Computed values

Task: estimate the r2SCAN+rVV10 result for gallium-tin-tellurium-sulfur glass (10 at.% Ga, 8 at.% Sn, 50 at.% Te and 32 at.% S) (remark: a learned potential made the glass).
Answer: density (d) 4.892 g/cm^3, Young's modulus of elasticity 23.2 GPa, mean coordination number ⟨r⟩ 2.61, avg. bond length 2.598 angstrom and energy of formation from the elements -0.169 eV atom⁻¹

Q: What does r²SCAN give for glassy tungsten-boron (76 at.% W and 24 at.% B) (remark: a learned potential made the glass)?
A: The density (d) is 17.04 g/cm^3, the mean coordination number ⟨r⟩ is 12.0, the avg. bond length is 2.714 angstrom and the energy of formation from the elements is 0.160 eV atom⁻¹.

Q: What does r2SCAN with HSE06's shift give for Si25.9Y8.4Ca5.6O40.9N19.3 glass (remark: a learned potential made the glass)?
A: The computed Tauc band gap is 4.92 eV and the real part of the refractive index at 633 nm is 1.811.

Q: What does r2SCAN with HSE06's shift give for germanium-arsenic-selenium glass (9 at.% Ge, 39 at.% As and 52 at.% Se) (remark: a learned potential made the glass)?
A: The real part of the refractive index at 1550 nm is 2.861.

Q: What does r2SCAN+D3 give for germanium-arsenic-tellurium-selenium glass (6 at.% Ge, 27 at.% As, 54.9 at.% Te and 12.1 at.% Se) (remark: a learned potential made the glass)?
A: The form. energy is 0.0700 eV atom⁻¹.

Q: What does r2SCAN+rVV10 give for Ta-Te-O glass (cation ratio Ta:Te = 35:65) (remark: a learned potential made the glass)?
A: The density (d) is 6.178 g/cm^3, the Young's modulus of elasticity is 59.0 GPa, the mean cation coordination number is 4.68, the avg. bond length is 1.965 angstrom and the energy of formation from the elements is -1.83 eV atom⁻¹.

Q: What does r²SCAN give for Al-Ti-Zr-La-O glass (cation ratio Al:Ti:Zr:La = 29:27:25:19) (remark: a learned potential made the glass)?
A: The static k value is 20.5.

Task: estimate the r²SCAN result for In-Zn-Ga-Sn-O glass (cation ratio In:Zn:Ga:Sn = 38:31:24:7) (remark: a learned potential made the glass).
Answer: static k value 14.6